formula; system; method; remark; length of the newly formed O-Ti bond in the product [Å]; length of the newly formed H-O bond in the product [Å]
bare (110) surface of rutile TiO2; ligand transfer O* + Htfac → O-H* + tfac* (tfac = trifluoroacetylacetonate), which hands tfac to a top Ti atom (originally bonded to 5 O), 1.15 nm² supercell; r²SCAN+rVV10; sensitive to the slab's thickness; 1.99; 0.96